Simulation summary

r2SCAN meta-GGA predicts that zinc-blende HgSe [F-43m] (-2.4% biaxial strain in the (111) plane) has a strain energy of 8.455 meV atom⁻¹ and a mean in-plane stress σ_∥ (positive = tensile) of -1.912 GPa.